Computed values

We ran PET-OMAD-S (machine-learned potential) on SnSi₂Ge₃ [Cm] ((001) plane strained biaxially by -2%) and found that its average volume per atom is 22.9 A^3/atom. We ran BEEF-vdW on SrCaN₂H [P1̄] and found that its average volume per atom is 16.9 A^3/atom.